Compound & Functional & ΔE$_{f}$ referenced to the same atom in the Si crystal [eV] & Reaction energy of the hop [eV] & Migration energy [eV] \\
\hline
Si migration along the Si³⁺–O–Si⁴⁺ bridge at the Si(110)/SiO$_{2}$ interface under -3.0% strain (model D, crossing 7, ∠Si–O–Si = 127°) & HSE06 hybrid DFT & 4.70 & -0.528 & 0 \\